formula & theory & valence band effective density of states N$_v$ at 300 K [cm^-3] \\
\hline
54R-zinc sulfide & HSE06 + spin-orbit coupling & 4.1e+19 \\